Computed values

Q: What does r2SCAN+rVV10 give for C5H4MgN2O5 (P21)?
A: The electron occupation of the 2p subshell per carbon atom is 2.3, the mean energy of the filled carbon 2p states measured from the valence band edge is -5.53 eV, the electron occupation of the 2p subshell per oxygen atom is 4.9, the mean energy of the filled oxygen 2p states measured from the valence band edge is -3.33 eV, the electron occupation of the 2p subshell per nitrogen atom is 3.7 and the mean energy of the filled nitrogen 2p states measured from the valence band edge is -4.79 eV.

Q: What does DFT (r2SCAN) give for La2Cu4GaSn3 (No. 115)?
A: The electron occupation of the 4s subshell per gallium atom is 1.3, the occupied Ga 4s band center relative to the Fermi level is -6.14 eV, the electron occupation of the 4p subshell per gallium atom is 2.3, the occupied Ga 4p band center relative to the Fermi level is -2.83 eV, the electron occupation of the 5s subshell per tin atom is 1.4 and the occupied Sn 5s band center relative to the Fermi level is -7.69 eV.

Q: What does r2SCAN+U give for K9Fe2O7 (No. 198)?
A: The electron occupation of the 3p subshell per potassium atom is 5.9, the mean energy of the filled potassium 3p states measured from the valence band edge is -13.75 eV, the electron occupation of the 3d subshell per iron atom is 6.0, the mean energy of the filled iron 3d states measured from the valence band edge is -3.96 eV, the electron occupation of the 2p subshell per oxygen atom is 5.3 and the mean energy of the filled oxygen 2p states measured from the valence band edge is -1.73 eV.

Q: What does DFT (r2SCAN) give for CuAl (No. 187)?
A: The electron occupation of the 3d subshell per copper atom is 9.7, the occupied Cu 3d band center relative to the Fermi level is -4.13 eV, the electron occupation of the 3p subshell per aluminum atom is 2.5 and the occupied Al 3p band center relative to the Fermi level is -4.77 eV.

Q: What does DFT (r2SCAN) give for FeAl4 (No. 15)?
A: The electron occupation of the 3d subshell per iron atom is 7.2, the occupied Fe 3d band center relative to the Fermi level is -2.30 eV, the electron occupation of the 3p subshell per aluminum atom is 2.1 and the occupied Al 3p band center relative to the Fermi level is -3.86 eV.

Task: estimate the r2SCAN+U+rVV10 result for CuMnCl5 (C2/c).
Answer: electron occupation of the 3d subshell per copper atom 9.3, mean energy of the filled copper 3d states measured from the valence band edge -4.03 eV, electron occupation of the 3d subshell per manganese atom 5.1, mean energy of the filled manganese 3d states measured from the valence band edge -4.14 eV, electron occupation of the 3p subshell per chlorine atom 5.5 and mean energy of the filled chlorine 3p states measured from the valence band edge -2.66 eV

Q: What does r2SCAN+rVV10 give for Na4PbSi2Te6 (No. 5)?
A: The electron occupation of the 6s subshell per lead atom is 2.0, the mean energy of the filled lead 6s states measured from the valence band edge is -7.20 eV, the electron occupation of the 6p subshell per lead atom is 1.8, the electron occupation of the 3p subshell per silicon atom is 2.5, the electron occupation of the 5s subshell per tellurium atom is 1.8 and the mean energy of the filled tellurium 5s states measured from the valence band edge is -10.49 eV.

Q: What does DFT (r2SCAN) give for Sr2Pt6SbAs (No. 59)?
A: The electron occupation of the 4s subshell per arsenic atom is 1.6, the occupied As 4s band center relative to the Fermi level is -12.26 eV, the electron occupation of the 4p subshell per arsenic atom is 3.6 and the occupied As 4p band center relative to the Fermi level is -4.67 eV.